First-principles data

| Formula | System | Functional | Remark | Ionization potential (IP) [eV] |
|---|---|---|---|---|
| ZrSnS4 | sheet, +0.5% biaxial strain in its plane | HSE06@PBE | - | 7.2 |
| In₆Se₅S | two-dimensional (2D) nanosheet | PBE+D4 | doubtful | 6.0 |
| WMoSe₃Te | two-dimensional (2D) nanosheet | DFT (PBE) | doubtful | 5.2 |
| As₄Se₄BrClI₂ | two-dimensional (2D) nanosheet | DFT (PBE) | - | 5.3 |
| Sb₂Se₂Te | two-dimensional (2D) nanosheet, in-plane εxx = εyy = +0.8% | PBE+D3(BJ) | doubtful | 5.4 |
| GeS (germanium monosulfide) | two-dimensional (2D) nanosheet | revPBE+SOC | - | 5.0 |
| ordered W₀.₅Mo₀.₅Se₂ | two-dimensional (2D) nanosheet | LDA+SOC | - | 5.4 |
| SbBiSeTe2 | sheet | DFT (r2SCAN) | doubtful | 5.4 |
| MoS₂ (molybdenum disulphide) | two-dimensional (2D) nanosheet | hybrid DFT (HSE06) | - | 6.3 |
| ZrS₂ (zirconium disulfide) | two-dimensional (2D) nanosheet, in-plane εxx = εyy = +1% | DFT-LDA | - | 6.6 |
| GeSb2Te4 | sheet, +4% uniaxial strain along a shortest lattice vector, other dimensions held | DFT-LDA | doubtful | 4.9 |
| GeSb₂Se₂Te₂ | two-dimensional (2D) nanosheet | DFT (r2SCAN) | doubtful | 5.2 |